| crystal | symmetry | case | method | remark | result |
|---|---|---|---|---|---|
| ZnInGaO4 | R3m | substitutional beryllium impurity at the gallium site (BeGa), ordered model, charge -1 | HSE06 | its small supercell probably lowers the symmetry | smallest eigenvalue of the on-site force-constant matrix of Be 9.3 eV/Å²; on-site IFC of Be (intermediate axis) 9.3 eV/Å²; on-site spring constant k_max of beryllium in the direction of greatest stiffness 14.2 eV/Å² |
| alpha-quartz SiO2 | P3221 | Ge on Si's site next to interstitial O, charge 0, atom: Ge with 4 O at 1.73 to 1.77 Å, part of the defect | HSE06 ΔSCF on r²SCAN geometries | such values missed their lab check | Ge 2p binding energy minus that of germanium substituting for silicon in charge state 0 -0.03 eV |